Calculated properties

Formula, Case, Method, Relative contribution of the named vibration to the band [%]
α-cristobalite SiO2(101) with a single-silanol density of 4.9 nm⁻², "band of the rock of CH3 bonded to N (mixed with the antisymmetric deformation of CH3 bonded to N; the highest in wavenumber of 3 such; 2 modes per cell) at the reacting site before the step O-Hf(C5H5)(NMe2)2* → O-HfH(C5H5)(NMe2)* + MeN=CH2 (earlier: HfCp(NMe2)3 binds at O-H and loses NMe2 as HNMe2), lateral cell size 1.6 nm²", r2SCAN+rVV10, 64